Calculations on Tb2 Te3 (Fddd) with r2SCAN meta-GGA yield a κL along a at 300 K (BTE, r2SCAN) of 2.08 W m-1 K-1, a b-axis lattice thermal conductivity at 300 K from the Boltzmann transport equation with r2SCAN of 2.30 W m-1 K-1, a c-axis κ_lat at 300 K from first-principles Boltzmann transport (r²SCAN) of 2.07 W m-1 K-1, a phonon mean free path at 50% cumulative lattice thermal conductivity at 300 K (BTE, r2SCAN) of 70.8 nm, a direction-averaged phonon thermal conductivity of the isotopically pure crystal at 300 K from the Boltzmann transport equation with r2SCAN of 2.16 W m-1 K-1 and a 4-phonon to total scattering rate ratio τ_4ph⁻¹/τ_tot⁻¹ for heat-carrying modes at 300 K (r2SCAN) of 5.16 %.

Calculations on Bi4 O11 Ta2 (P1̄) with r2SCAN meta-GGA yield a κL along a at 300 K (BTE, r2SCAN) of 1.47 W m-1 K-1, a b-axis lattice thermal conductivity at 300 K from the Boltzmann transport equation with r2SCAN of 1.92 W m-1 K-1, a c-axis κ_lat at 300 K from first-principles Boltzmann transport (r²SCAN) of 1.30 W m-1 K-1, a phonon mean free path at 50% cumulative lattice thermal conductivity at 300 K (BTE, r2SCAN) of 11.8 nm, a direction-averaged phonon thermal conductivity of the isotopically pure crystal at 300 K from the Boltzmann transport equation with r2SCAN of 1.56 W m-1 K-1 and a four-phonon scattering fraction for heat-carrying modes at 300 K from the Boltzmann transport equation with r2SCAN of 14.5 %.

Calculations on Hf1 O4 Ti1 (P2₁2₁2) with r2SCAN meta-GGA yield a κL along a at 300 K (BTE, r2SCAN) of 5.02 W m-1 K-1, a b-axis lattice thermal conductivity at 300 K from the Boltzmann transport equation with r2SCAN of 6.32 W m-1 K-1, a c-axis κ_lat at 300 K from first-principles Boltzmann transport (r²SCAN) of 3.41 W m-1 K-1, a phonon mean free path at 50% cumulative lattice thermal conductivity at 300 K (BTE, r2SCAN) of 33.3 nm, a direction-averaged phonon thermal conductivity of the isotopically pure crystal at 300 K from the Boltzmann transport equation with r2SCAN of 4.93 W m-1 K-1 and a four-phonon scattering fraction for heat-carrying modes at 300 K from the Boltzmann transport equation with r2SCAN of 7.5 %.

With r2SCAN meta-GGA, we obtain for phenakite-type Li₂SeO₄ a κL along a at 300 K (BTE, r2SCAN) of 3.51 W m-1 K-1, a b-axis lattice thermal conductivity at 300 K from the Boltzmann transport equation with r2SCAN of 3.51 W m-1 K-1, a c-axis κ_lat at 300 K from first-principles Boltzmann transport (r²SCAN) of 5.61 W m-1 K-1, a phonon mean free path at 50% cumulative lattice thermal conductivity at 300 K (BTE, r2SCAN) of 45.8 nm, a direction-averaged phonon thermal conductivity of the isotopically pure crystal at 300 K from the Boltzmann transport equation with r2SCAN of 4.24 W m-1 K-1 and a four-phonon scattering fraction for heat-carrying modes at 300 K from the Boltzmann transport equation with r2SCAN of 15.5 %.

Calculations on Ba2 N5 W2 (C2/m) with r2SCAN meta-GGA (remark: without scattering by spins) yield a κL along a at 300 K (BTE, r2SCAN) of 2.29 W m-1 K-1, a b-axis lattice thermal conductivity at 300 K from the Boltzmann transport equation with r2SCAN of 2.78 W m-1 K-1, a c-axis κ_lat at 300 K from first-principles Boltzmann transport (r²SCAN) of 2.04 W m-1 K-1, a direction-averaged phonon thermal conductivity of the isotopically pure crystal at 300 K from the Boltzmann transport equation with r2SCAN of 2.36 W m-1 K-1 and a lattice thermal conductivity along the most conductive direction at 300 K (BTE, r2SCAN) of 2.78 W m-1 K-1.

Calculations on BaLu2O4 (Pnma) with r2SCAN meta-GGA yield a κL along a at 300 K (BTE, r2SCAN) of 5.31 W m-1 K-1, a b-axis lattice thermal conductivity at 300 K from the Boltzmann transport equation with r2SCAN of 10.95 W m-1 K-1, a c-axis κ_lat at 300 K from first-principles Boltzmann transport (r²SCAN) of 4.68 W m-1 K-1, a phonon mean free path at 50% cumulative lattice thermal conductivity at 300 K (BTE, r2SCAN) of 41.0 nm, a direction-averaged phonon thermal conductivity of the isotopically pure crystal at 300 K from the Boltzmann transport equation with r2SCAN of 7.01 W m-1 K-1 and a four-phonon scattering fraction for heat-carrying modes at 300 K from the Boltzmann transport equation with r2SCAN of 4.6 %.

Calculations on Cu2In2TeS3 (C2) with r2SCAN meta-GGA yield a κL along a at 300 K (BTE, r2SCAN) of 6.69 W m-1 K-1, a b-axis lattice thermal conductivity at 300 K from the Boltzmann transport equation with r2SCAN of 6.25 W m-1 K-1, a c-axis κ_lat at 300 K from first-principles Boltzmann transport (r²SCAN) of 6.57 W m-1 K-1, a phonon mean free path at 50% cumulative lattice thermal conductivity at 300 K (BTE, r2SCAN) of 136.6 nm, a direction-averaged phonon thermal conductivity of the isotopically pure crystal at 300 K from the Boltzmann transport equation with r2SCAN of 6.57 W m-1 K-1 and a four-phonon scattering fraction for heat-carrying modes at 300 K from the Boltzmann transport equation with r2SCAN of 16.2 %.

With r2SCAN meta-GGA, we obtain for HgCd4S5 (I-4m2) a κL along a at 300 K (BTE, r2SCAN) of 2.86 W m-1 K-1, a b-axis lattice thermal conductivity at 300 K from the Boltzmann transport equation with r2SCAN of 2.86 W m-1 K-1, a c-axis κ_lat at 300 K from first-principles Boltzmann transport (r²SCAN) of 1.27 W m-1 K-1, a phonon mean free path at 50% cumulative lattice thermal conductivity at 300 K (BTE, r2SCAN) of 15.7 nm, a direction-averaged phonon thermal conductivity of the isotopically pure crystal at 300 K from the Boltzmann transport equation with r2SCAN of 2.38 W m-1 K-1 and a four-phonon scattering fraction for heat-carrying modes at 300 K from the Boltzmann transport equation with r2SCAN of 31.4 %.